First-principles data

formula; symmetry; case; functional; remark; result
TiZrGeSi₃; C222₁; neutral vacancy on the silicon sublattice (10-fold site), simulation box of 36 atoms; DFT-PBEsol; -; mean density of states in a window of roughly ±0.4 eV centred on E_F 0.440 states/eV per atom
Ti4MoAl3; Cm; neutral Mo-on-Al antisite (next to 4 Al, 2 Mo and 6 Ti), 32-atom cell; DFT-HSE06; -; mean density of states in a window of roughly ±0.4 eV centred on E_F 0.570 states/eV per atom
SnW₂S₄Se₂; -; freestanding sheet; HSEsol; doubtful; EA 5.10 eV
Y₈ON₅; Cmmm; -; DFT-r2SCAN; -; "crystallographic density D_x 5.618 g/cm3; average nearest-neighbor distance 2.401 Å; a 6.939 Å; unit-cell parameter b 9.786 Å; unit-cell edge length c 6.941 Å; average distance from N to its 6 nearest neighbors 2.442 Å"
GaInN₂ (100) surface; Pmc2₁; thickness t = 8.3 Å; BEEF-vdW; -; VBM depth below vacuum 5.57 eV
Cd₂MgSeTe₂; Cm; neutral magnesium-on-cadmium antisite (site 3 of 4), vs. pure elements, 36 atoms/cell; DFT-PBEsol; -; ΔE_f -1.07 eV
In2Ge2O7; Fd-3m; W substituting for Ge, 1 in 8; DFT-r2SCAN; -; "a 9.818 Å; average distance from the dopant site to its 6 nearest neighbors 1.958 Å; relative change in volume per atom 2.492 %"
Sn₃InPt₂Sr₂; Cm; -; PET-MAD-S 1.6 (machine-learned potential); -; lowest q = 0 optical phonon frequency ν_opt (minus sign if imaginary) 57.97 cm-1
Pd₆Sc₃Lu₂Y; Immm; -; optB88-vdW; -; mean density of states in a window of roughly ±0.4 eV centred on E_F 0.681 states/eV per atom
Hf₆N₂O; P3̄1m; neutral vacancy on the hafnium sublattice, vs. pure elements, 27 atoms/cell; DFT-r2SCAN; -; ΔE_f 3.53 eV
TiS; P6̄m2; bromine dopant on a sulfur site, 1 out of 18; DFT-HSE06; doubtful: it includes the strain energy of another functional's geometry; substitutional energy 2.60 eV
cubic ScN; -; zirconium dopant on a scandium site, 1 out of 16; DFT-PBEsol; -; mean density of states in a window of roughly ±0.4 eV centred on E_F 0.071 states/eV per atom